Si(001)–SiO2 interface model 2, Si atom (bonded to 2 O at 1.62 to 1.64 Å and 2 Si at 2.31 to 2.42 Å; 0.1 Å into the amorphous SiO2 from the interface) in a stack
functional: PBEsol ΔSCF on HSE06 geometries
remark: atoms' shifts narrowly missed their lab check; one small model of the interface; the frozen core made Si's shifts 12% too large in test molecules; includes this model's interface dipole
EB − ⟨EB⟩ for Si 2p (average taken inside the Si layer): 1.66 eV
initial-state contribution to the Si 2p core-level shift relative to the mean line inside the Si: 0.85 eV
final-state screening component of the Si 2p XPS shift from the mean line in the bulk-like region of the Si: 0.81 eV

clean m-ZrO2(-111), C atom (bonded to 2 H, N and C; one of 3 alike) of intact adsorbed Hf(NEtMe)4, surface concentration Γ = 0.75 nm⁻²
functional: PBEsol ΔSCF on r2SCAN+rVV10 geometries
remark: not checked against measurements
C 1s binding energy shift relative to C bonded to 2 H, N and C in gas-phase Hf(NEtMe)4: -0.44 eV

reaction Pt(MeCp)(CH3)3(g) + SiH2I2(g) → PtSi(s) + cyclo[C(CH2)CHCHCHCH](g) + 3/2 C2H4(g) + 2 H2(g) + 2 HI(g)
functional: optB88-vdW//rev-vdW-DF2
remark: this method missed its lab check, putting depositions too far uphill
reaction energy from total electronic energies: 1.51 eV
reaction free energy ΔG(T = 200 °C, pi = 1 bar for each gas): -1.75 eV
reaction free energy ΔG(T = 300 °C, pi = 1 bar for each gas): -2.31 eV
reaction free energy ΔG(T = 400 °C, pi = 1 bar for each gas): -2.86 eV

gas-phase reaction SiH3N(CH3)2 → HN(CH3)2 + SiH2
functional: PBE0-D3(BJ)
remark: the same calculation in ωB97M-V missed its lab check on main-group barriers; the saddle lies below the separated products
Eyring activation enthalpy at 298 K (single step): 260.7 kJ mol⁻¹
activation entropy at 298 K and 1 bar (one step): 2 J/(mol K)